## ordered Sr0.5Ca0.5Se0.5Te0.5 [R3m]
r²SCAN results
theoretical band gap: 2.08 eV

## Cu2ZnSnSe3Te [Cm], biaxial ε_∥ = -2.4%, (001) plane
HSE06 results
remark: doubtful
theoretical band gap: 0.61 eV